PBEsol predicts that Gd-doped monoclinic Hf<sub>0.75</sub>Zr<sub>0.25</sub>O<sub>2</sub> (P21/c) with Gd on 6.25% of cation sites and charge-compensating vacancies on 1.56% of O sites (stress-free, one quasi-random Hf23Zr7Gd2O63 cell) (remark: not checked against measurements) has a shortest pseudocubic lattice parameter of 5.143 Å, an intermediate-length cell edge in the pseudocubic setting of 5.195 Å and a maximum pseudocubic lattice parameter of 5.308 Å.
HSE06 predicts that a C dangling bond (backed by three C) near the interface of SiO2 on diamond(111) (0.9 Å into the diamond from interface 1) (remark: one site in one model; one charge is only metastable; this method failed its lab check on Si and SiC) has a vertical level above valence band of diamond (charge +1 to 0) of 0.41 eV, an E<sub>relax</sub> after vertical transition (+1 → 0) of 0.46 eV and a mass-weighted displacement ΔQ between charge states +1 and 0 of 0.6 amu^½ Å.
LAK on r2SCAN geometries predicts that a Ga atom (bonded to 4 O; 3.44 Å from the defect) at an O vacancy holding one H (charge -1; as H on metal; the missing O was bonded to 2 In and 2 Ga; nearest metals In at 1.6 Å, In at 2.1 Å, Ga at 2.2 Å, Ga at 2.3 Å and Zn at 3.4 Å) in amorphous 2:3:1 indium-gallium-zinc oxide (remark: such values missed their lab check; a learned potential made the glass; metals trap two of the electrons, and in HSE06 such forms are almost never as stable as charge +1) has a ⁷¹Ga quadrupole coupling constant (C_Q) of -19.5 MHz.
r2SCAN+rVV10 predicts that HCl-covered rutile GeO<sub>2</sub>(110) (2.8 HCl/nm², initially bare) (1.07 nm² cell) (remark: from a provisional projection; sensitive to the slab's thickness) has a mean ICOHP per Cl–Ge bond, added Cl with 1 Ge neighbours of -5.62 eV and an average Cl–Ge ICOBI of added Cl atoms coordinated to 1 Ge of 0.70.
HSE06 predicts that the (N<sub>O</sub> + Ga<sub>In</sub>) complex in bixbyite In<sub>2</sub>O<sub>3</sub> (charge 0, spin 1/2, on the In site with 6 O at a mean 2.19 Å, about C1 symmetry, nucleus: In with 5 O at 2.15 to 2.23 Å and 1 N at 2.18 Å, 2.18 Å from the atom with the most spin) (remark: the sign means little, as η is near 1) has a quadrupolar coupling constant C<sub>Q</sub> of ¹¹⁵In of 137 MHz and an EFG asymmetry parameter η of 0.97.
a mean-field microkinetic model on RPBE//rev-vdW-DF2 (worse than guessing on published processes) gives the Ir(CH<sub>2</sub>CHCH<sub>2</sub>)(CO)<sub>3</sub>/O<sub>2</sub> thermal ALD process for Ir on Ir(211) (doses: 10 Pa for 2 s then 100 Pa for 10 s, with 5 s purges) (remark: this model missed its lab check; every site acts as a step edge in the model; the precursor already loosens a ligand as it lands; the model has no sink for the precursor's carbon, so any that stays limits growth; crowding rests on a rough rule; etching; that may be false, as this functional puts deposition too far uphill; etching may be this functional's error) a net number of Ir atoms deposited per unit area per cycle at 300 °C of -4600 atoms/nm² and a net number of Ir atoms deposited per unit area per cycle at 400 °C of -23000 atoms/nm².
ωB97M-V/SMD//B3LYP-D4 predicts that the first transition state in the aqueous oxidation of the Si-Si bond of SiF3-SiF3 (a cluster model of silicon) by H2O2 (3 further explicit waters, etchant at 1 mol/L, multistep oxidation; at this point: Si-O forms) has a Wiberg index of the scissile Si–Si bond to the leaving group of 0.83, an IAO charge on the central Si atom of 1.61 e and a leaving-silicon IAO charge of 1.61 e.
RPBE//rev-vdW-DF2 predicts that the reaction SiH3N(CH3)2* → N(CH3)2* + SiH3* on Si-terminated PtSi(011) (axes b < a < c) precovered with 3.8 CH3 per nm² (1.58 nm² cell) (remark: the reactant is unbound in this method, so this means little) has a reaction barrier measured from the adsorbed reactant of 0.45 eV.
PBEsol gives the band of the wag of CH2 bonded to two C (one mode per cell) at the reacting site after the step Si-H* + Si(nPr)(OMe)3 → Si-Si(nPr)(OMe)2* + MeOH on H-terminated Si(100)-(2×1) (one H per dimer atom) (1.2 nm² cell) (remark: not checked against measurements; the product may have lower forms) an absolute IR intensity A per cell (E-field perpendicular to the surface) of 1.7 km/mol.
HISS predicts that the (In<sub>Ge</sub> + Al<sub>Ge</sub>) complex in diamond-cubic Ge (net spin 1 μB at charge -1 and 0 μB at charge -2) (remark: the pair isn't bound at some charges; from an extrapolated curve; such barriers missed their lab check, and real ones can be far lower) has a classical hole-capture energy barrier from the crossing of the configuration-coordinate curves, initial charge -2 of 0.37 eV.
RPBE//r2SCAN+rVV10 gives the etch step (*O)2SiF2 + ClF3(g) → (*O)SiF3 + *OClF2 (ClF3 breaking the Si-O back bond) on α-quartz SiO2(0001) with 9.7 geminal silanols per nm² (1.44 nm² cell) (remark: r2SCAN+rVV10 missed its lab check on barriers; a lower path may exist) a forward barrier from the adsorbed state of 2.18 eV, a ΔE‡ measured from the separated reactants of 2.07 eV, a reverse barrier height of 0.46 eV and an E<sub>a</sub>,overall (largest value of later-state energy minus earlier-state energy) of 2.18 eV.
r2SCAN gives the Cl-for-O substitution in amorphous In-Zn oxide with 1 In to every 1 Zn (at an O site originally bonded to Zn at 1.96 Å, In at 2.09 Å, In at 2.14 Å, Zn at 2.22 Å) (remark: a learned potential made the glass; not checked against measurements; one site in one model) a Fermi level, counted upwards from the conduction band minimum, at which the ion takes two electrons and parts into a neutral O vacancy and a distant ion (charge +1) of 0.91 eV.
PBEsol on rescaled r2SCAN geometries gives F at a vacancy trap on the Zr sublattice of ZrB<sub>2</sub> (P6/mmm) (F next to 1 B, including the vacancy's formation, F taken from F2 gas, removed Zr referred to the pure element) (remark: not checked against measurements) a solution energy without ZPE correction of 5.30 eV and a ZPE-corrected solution energy (ZPE from r2SCAN) of 5.34 eV.
binary-encounter-Bethe (BEB) theory on Hartree-Fock orbitals with an ωB97M-V threshold predicts that gaseous Ta(NH2)2 (name: diamidotantalum) (remark: not checked against measurements) has a σ<sub>ion</sub> (total, electron impact, 8 eV) of 0.464 Å².
PBEsol ΔSCF on r2SCAN+rVV10 geometries gives an F atom (bonded to Ta; accepting an H bond from O; one of 3 alike) of intact adsorbed TaF5 on hydroxylated m-HfO<sub>2</sub>(-111) with terminal and bridging OH coverages of 2.3 and 2.3 nm⁻² (coverage 0.76 per nm²) (remark: not checked against measurements; partly dissociated, with a bond stretched by over 18%; a bond of the surface opens) a core-level F 1s binding-energy shift relative to F bonded to Ta in gaseous TaF<sub>5</sub>, a mean over 5 such atoms of -2.98 eV.
r2SCAN gives Ta in place of Si at the MoSi<sub>2</sub>(110) (tetragonal) / TiN(111) (Ti-terminated) coincidence interface (one solute atom per 0.71 nm², matched at 4:9 surface cells, rotated by 0.1°, TiN strained by 0.9% and 0.6%) (remark: not checked against measurements; an idealized interface, with no sites tried inside the TiN; the conductor would break within itself first) an E<sub>FS</sub>^seg, bulk MoSi<sub>2</sub> substitutional site to MoSi<sub>2</sub> fracture surface (negative if bound) of -2.10 eV.